Calculated properties

formula  theory  shortest bond from adsorbate Zn to surface Co [Å]  Zn-C bond length within the adsorbate [Å]  C-H bond length within the adsorbate [Å]  C-C bond length within the adsorbate [Å]
Zn(C<sub>2</sub>H<sub>5</sub>)/Co(0001)  rev-vdW-DF2  2.53  1.97  1.10  1.53